Calculated properties

Formula, Symmetry, Method, Remark, Result
rhombohedral La3Au3Bi2SbH3, R3, PBEsol+D3(BJ), -, electron effective mass 0.81 m_0
L10 InMg, -, HISS, without LO-TO splitting, highest-frequency Γ mode without LO–TO splitting 202 1/cm